First-principles data

[r²SCAN] (100)-oriented intermetallic LaPtAl surface [Pnma], outermost layer La, subsurface Al: γ_surf = 1.18 J m⁻²
[r²SCAN] (001)-oriented Mg5Si2O8F2 surface [P21/c], outermost layer O, subsurface MgO: γ_surf = 1.67 J m⁻²
[HSE06] ScxY1−xAlO3 (x = 0.75) [Pnma], randomly substituted solid solution: calculated bandgap = 6.56 eV
[r²SCAN] CaCu5-type LaNi5 [P6/mmm], (10-11) surface, ending in Ni over Ni and Ni and, on the other side, ending in LaNi2 over Ni: avg. surface energy γ_s = 1.95 J m⁻², half the trace of the mean surface stress tensor (tensile positive) = 1.8 N/m